Simulation summary

crystal	case	theory	remark	activation energy relative to the separately adsorbed reactants [eV]
CH3CH(CH2)CH3 transfer from Al(CH3CH(CH2)CH3)3Cl* to RuCl(CO)3* forming Al(CH3CH(CH2)CH3)2Cl* and Ru(CH3CH(CH2)CH3)Cl(CO)3* on Al/Ru-terminated RuAl(110)	-	r²SCAN+rVV10//rev-vdW-DF2	the same calculation in rev-vdW-DF2 missed its lab check; a much lower path may exist; the slab's lower magnetic state isn't used	2.17
the reaction ScCp2Cl* + H* → ScCpCl* + CpH* on Al/Sc-terminated Al3Sc(111) precovered with 10.3 H per nm²	2.03 nm² cell	optB88-vdW//rev-vdW-DF2	the same calculation in rev-vdW-DF2 missed its lab check on clean surfaces' barriers; only an estimate, as no saddle converged	1.56
reaction Ir(cod)(Cp)* + O* → Ir(cod)* + cyclo[CH(O)CHCHCHCH]* on Ir(100)	cod: 1,5-cyclooctadiene	optB88-vdW//rev-vdW-DF2	the same calculation in rev-vdW-DF2 missed its lab check; the path may rise further; the barrier may be too low, as DFT didn't follow the whole path; only an estimate, as no saddle converged	0.14
reaction MoOCl4* + H* -> MoOCl3* + HCl* on silicon-terminated Mo3Si(110) precovered with 14.8 H/nm²	periodic surface cell of 1.35 square nanometres	rev-vdW-DF2	this method missed its lab check on clean surfaces' barriers; the layer rearranges into a higher form than its reference, and a lower one may exist; it may split as it lands; the barrier may be too high, as the path starts above the reactants' lowest state; the barrier may be too low, as DFT didn't follow the whole path	1.95